First-principles data

crystal & system & theory & remark & d$_{min}$(O–La) [Å] & maximum bond distance r$_{max}$(O–La) [Å] & O(surface)-Hf(adsorbate) bond distance [Å] & acceptor···H separation in the H bond accepted from O–H [Å] \\
\hline
(0001) face of hexagonal-phase La$_2$O$_3$ after hydroxylation, with OH at an areal density of 10.0 nm⁻² & surface O atom (bonded to 2 La, and to Hf of the adsorbate; accepting an H bond from O; 0.1 Å above the adsorbate-free surface's top heavy atom) beside the adsorbed product of the step O-H* + O-Hf(C5H5)(NMe2)2* → (O)2Hf(C5H5)(NMe2)* + HNMe2 (earlier: HfCp(NMe2)3 binds at O-H and loses NMe2 as HNMe2), coverage 0.83 per nm² & r2SCAN+rVV10 & one of several forms of this termination; the surface is metastable, as it has a lower form; the product may have lower forms & 2.57 & 2.58 & 1.90 & 2.18 \\